The V_Si⁰ defect in Ge11Si18As3 in P1 (1a position, fractional coordinates 0.39, 0.45, 0.18, silicon-rich environment) was studied in r²SCAN (remark: ends as As on Si's site beside a vacancy of As), where its E_form equals -0.87 eV.
Within r2SCAN+rVV10, a neutral Ti vacancy in 1T-TiSe2 in P-3m1 (Ti-rich) is found to have an E_form of 5.68 eV.